{"compound": "amorphous In25.9Si9.9Al2.3O62", "method": "r²SCAN+rVV10", "remark": "a learned potential made the glass", "density d [g/cc]": 5.52}
{"compound": "amorphous Zn27.3Al18.2O54.5", "method": "r²SCAN+rVV10", "remark": "a learned potential made the glass", "density d [g/cc]": 4.45}